Calculated properties

DFT (r2SCAN) gives ordered Hf0.5Zr0.5N (R-3m) a mass per unit volume of 10.44 g cm⁻³, an average distance from each atom to its closest neighbor of 2.262 Å, a unit-cell edge length a of 3.218 Å, a lattice parameter c of 15.83 Å and a shortest Zr nearest-neighbor distance of 2.314 Å.
DFT (r2SCAN) gives KNa5H4F2 (Cm) a mass per unit volume of 1.879 g cm⁻³, an average distance from each atom to its closest neighbor of 2.366 Å, a unit-cell edge length a of 17.89 Å, a lattice parameter b of 3.426 Å, a lattice parameter c of 5.993 Å and a β (conventional cell) of 109.4 °.
DFT (r2SCAN) gives VB2 (P63/mmc) a mass per unit volume of 4.851 g cm⁻³, an average distance from each atom to its closest neighbor of 1.871 Å, a unit-cell edge length a of 2.933 Å, a lattice parameter c of 13.34 Å and a ⟨d⟩ from the V site to its 10 NNs of 2.257 Å. Measurements on VB2 (AlB2 type, P6/mmm) find a density of 5.1 g/cm³ (X-ray density).
DFT (PBEsol) predicts that VNi2 (Cmcm) has a mass per unit volume of 8.407 g cm⁻³, an average distance from each atom to its closest neighbor of 2.415 Å, a unit-cell edge length a of 7.495 Å, a lattice parameter b of 4.326 Å, a lattice parameter c of 4.102 Å and a ⟨d⟩ from the Ni site to its 12 NNs of 2.499 Å.
DFT (r2SCAN) gives MoNi3 (Pm-3n) a mass per unit volume of 9.599 g cm⁻³, an average distance from each atom to its closest neighbor of 2.341 Å, a unit-cell edge length a of 4.549 Å and a ⟨d⟩ from the Mo site to its 12 NNs of 2.543 Å.
DFT (r2SCAN) predicts that MgTa2Sn (P4/mmm) has a mass per unit volume of 11.13 g cm⁻³, an average distance from each atom to its closest neighbor of 2.881 Å, a unit-cell edge length a of 4.074 Å, a lattice parameter c of 4.537 Å and a ⟨d⟩ from the Ta site to its 12 NNs of 2.993 Å.
DFT (r2SCAN) gives SnHfO3 (R3m) a mass per unit volume of 7.975 g cm⁻³, an average distance from each atom to its closest neighbor of 2.058 Å, a unit-cell edge length a of 5.868 Å, a lattice parameter c of 7.231 Å and a ⟨d⟩ from the Sn site to its 6 NNs of 2.634 Å.
DFT (r2SCAN) predicts that Cd2SnS4 (I-42m) has a mass per unit volume of 4.175 g cm⁻³, an average distance from each atom to its closest neighbor of 2.448 Å, a unit-cell edge length a of 5.922 Å, a lattice parameter c of 10.70 Å and an average distance d_avg from S to the 3 nearest atoms of 2.502 Å.
DFT (PBEsol) gives ordered Mg0.4Cd0.6S (Cm) a mass per unit volume of 3.810 g cm⁻³, an average distance from each atom to its closest neighbor of 2.475 Å, a unit-cell edge length a of 13.50 Å, a lattice parameter b of 4.079 Å, a lattice parameter c of 9.950 Å and a β (conventional cell) of 119.7 °.
DFT (PBEsol) gives RbK2CuSe2 (I4/mmm) a mass per unit volume of 2.853 g cm⁻³, an average distance from each atom to its closest neighbor of 2.794 Å, a unit-cell edge length a of 5.323 Å, a lattice parameter c of 15.82 Å and a ⟨d⟩ from the K site to its 4 NNs of 3.182 Å.
DFT (r2SCAN) gives ordered Mg0.25Zn0.75ZrBi (I4mm) a mass per unit volume of 8.466 g cm⁻³, an average distance from each atom to its closest neighbor of 2.934 Å, a unit-cell edge length a of 6.216 Å, a lattice parameter c of 14.43 Å, an average distance d_avg from Mg to the 9 nearest atoms of 3.089 Å and an average distance d_avg from Zn to the 9 nearest atoms of 3.032 Å.
DFT (r2SCAN) gives BaPb2SnTe4 (P4/mmm) a mass per unit volume of 6.652 g cm⁻³, an average distance from each atom to its closest neighbor of 3.238 Å, a unit-cell edge length a of 4.699 Å, a lattice parameter c of 13.35 Å and a ⟨d⟩ from the Ba site to its 6 NNs of 3.384 Å.
DFT (r2SCAN) predicts that TiAl3 (P63/mmc) has a mass per unit volume of 3.432 g cm⁻³, an average distance from each atom to its closest neighbor of 2.758 Å, a unit-cell edge length a of 5.546 Å, a lattice parameter c of 4.679 Å and an average distance d_avg from Al to the 12 nearest atoms of 2.803 Å. Measurements on TiAl3 (I4/mmm) find a density of 3.3 g/cm³.
DFT (r2SCAN) gives Zn2HgSTe2 (Imm2) a mass per unit volume of 6.223 g cm⁻³, an average distance from each atom to its closest neighbor of 2.554 Å, a unit-cell edge length a of 4.242 Å, a lattice parameter b of 4.301 Å, a lattice parameter c of 18.10 Å and a ⟨d⟩ from the Zn site to its 4 NNs of 2.578 Å.
DFT (r2SCAN) gives Ba4SbICl4 (Cm) a mass per unit volume of 4.004 g cm⁻³, an average distance from each atom to its closest neighbor of 3.200 Å, a unit-cell edge length a of 19.15 Å, a lattice parameter b of 4.932 Å, a lattice parameter c of 8.257 Å and a β (conventional cell) of 91.55 °.
DFT (r2SCAN) gives L12 Pt3Sn (Pm-3m) a mass per unit volume of 17.92 g cm⁻³, an average distance from each atom to its closest neighbor of 2.846 Å, a unit-cell edge length a of 4.025 Å and a ⟨d⟩ from the Sn site to its 12 NNs of 2.846 Å. Experiment gives it a = 4.01 Å (L1_2, 298 K).
DFT (r2SCAN) gives ordered Hf0.25Ti0.25Zr1.5Pd (I4mm) a mass per unit volume of 8.537 g cm⁻³, an average distance from each atom to its closest neighbor of 2.862 Å, a unit-cell edge length a of 4.658 Å, a lattice parameter c of 21.50 Å, an average distance d_avg from Hf to the 14 nearest atoms of 3.108 Å and an average distance d_avg from Ti to the 14 nearest atoms of 3.106 Å.
r2SCAN+rVV10 predicts that HGaO2 (Cmc21) has a mass per unit volume of 4.888 g cm⁻³, an average distance from each atom to its closest neighbor of 1.480 Å, a unit-cell edge length a of 2.977 Å, a lattice parameter b of 12.15 Å, a lattice parameter c of 3.859 Å and a ⟨d⟩ from the Ga site to its 6 NNs of 1.985 Å. Experimentally, HGaO2 (orthorhombic, Pnma) has a density of 5.23 g/cm³ (298 K).
DFT (r2SCAN) gives PbSi7 (Cmm2) a mass per unit volume of 3.587 g cm⁻³, an average distance from each atom to its closest neighbor of 2.393 Å, a unit-cell edge length a of 3.935 Å, a lattice parameter b of 9.579 Å, a lattice parameter c of 9.917 Å and a ⟨d⟩ from the Pb site to its 4 NNs of 2.649 Å.
DFT (r2SCAN) gives BiAlF6 (R-3) a mass per unit volume of 5.249 g cm⁻³, an average distance from each atom to its closest neighbor of 1.868 Å, a unit-cell edge length a of 5.198 Å, a lattice parameter c of 14.19 Å and a ⟨d⟩ from the Al site to its 6 NNs of 1.809 Å.
DFT (r2SCAN) gives LiSi2P3 (Imm2) a mass per unit volume of 2.273 g cm⁻³, an average distance from each atom to its closest neighbor of 2.250 Å and an average distance d_avg from Li to the 4 nearest atoms of 2.427 Å.
hybrid DFT (HSE06) gives K3TlIn2I6 (Cm) a mass per unit volume of 4.005 g cm⁻³, an average distance from each atom to its closest neighbor of 3.550 Å, a unit-cell edge length a of 8.515 Å, a lattice parameter b of 14.75 Å, a lattice parameter c of 9.122 Å and a β (conventional cell) of 108.1 °.
DFT (PBEsol) gives In4RhCu (I422) a mass per unit volume of 9.066 g cm⁻³, an average distance from each atom to its closest neighbor of 2.748 Å, a unit-cell edge length a of 6.538 Å, a lattice parameter c of 5.363 Å and a ⟨d⟩ from the In site to its 15 NNs of 3.200 Å.
r2SCAN+D3(BJ) predicts that RbSi (P3m1) has a mass per unit volume of 2.602 g cm⁻³, an average distance from each atom to its closest neighbor of 2.919 Å, a unit-cell edge length a of 3.986 Å, a lattice parameter c of 10.54 Å and an average first-shell bond length around the Rb site of 3.499 Å.